r2SCAN gives La2YAlO6 [I4/m] (remark: doubtful) a direction-averaged hole mass m_h (harmonic mean) of 2.077 m_0.
SCAN gives Na3InCl6 [R3] (remark: doubtful) a direction-averaged hole mass m_h (harmonic mean) of 4.343 m_0.
r2SCAN+D3(BJ) gives triclinic C26H18Se2 [P-1] (at 4 GPa) (remark: doubtful) a direction-averaged hole mass m_h (harmonic mean) of 2.245 m_0.
LDA predicts that tetragonal LiNaAl2Se4 [I-42m] (same cell size and shape as LiAgAl2Se4) (remark: doubtful) has a direction-averaged hole mass m_h (harmonic mean) of 1.240 m_0.
optB88-vdW predicts that monoclinic C2H3AuClN [P21/m] (at 0.5 GPa) has a direction-averaged hole mass m_h (harmonic mean) of 2.595 m_0.
PBEsol gives tetragonal Ag3CuS2 [I41/a] (+1.6% biaxial strain parallel to (001), zero out-of-plane strain) (remark: doubtful) a direction-averaged hole mass m_h (harmonic mean) of 0.600 m_0.
HLE17 gives orthorhombic K2TlPO4 [Imm2] ((001) in-plane biaxial strain of -1.5%) (remark: doubtful) a direction-averaged hole mass m_h (harmonic mean) of 1.582 m_0.
r2SCAN gives orthorhombic Cs2Li2HfS4 [C222] a direction-averaged hole mass m_h (harmonic mean) of 1.379 m_0.
PBEsol+D3(BJ) predicts that rhombohedral C6H12N3OP [R3m] (at 4 GPa) has a direction-averaged hole mass m_h (harmonic mean) of 1.775 m_0.
r2SCAN predicts that cubic ordered CuI0.75Cl0.25 [P-43m] (-1.5% biaxial strain parallel to (001), zero out-of-plane strain) has a direction-averaged hole mass m_h (harmonic mean) of 0.572 m_0, a strain energy E_s of 4.612 meV atom⁻¹ and an average in-plane stress (tensile positive) of -1.618 GPa.
AM05 predicts that trigonal PbCdZnSe3 [P3m1] has a direction-averaged hole mass m_h (harmonic mean) of 0.627 m_0.
MS-PBEl predicts that tetragonal Rb4HfO4 [I-42m] has a direction-averaged hole mass m_h (harmonic mean) of 7.219 m_0.
r2SCAN+SOC predicts that trigonal Li2CdSTe [P3m1] ((0001) in-plane biaxial strain of +4.5%) has a direction-averaged hole mass m_h (harmonic mean) of 0.426 m_0.
mBJ gives monoclinic Al2Ti2O7 [C2/m] a direction-averaged hole mass m_h (harmonic mean) of 1.721 m_0.
BLYP gives ZnO [P3m1] (+3.6% biaxial strain in the (0001) plane) a direction-averaged hole mass m_h (harmonic mean) of 0.492 m_0, a strain energy E_s of 23.68 meV atom⁻¹ and an average in-plane stress (tensile positive) of 7.705 GPa. When unstrained ZnO (wurtzite, P63mc) is measured, the hole mass is 0.59 m_e.
GLLB-SC predicts that monoclinic CsAlS2 [C2/c] (uniaxial [010] strain of -0.75%) has a direction-averaged hole mass m_h (harmonic mean) of 2.390 m_0.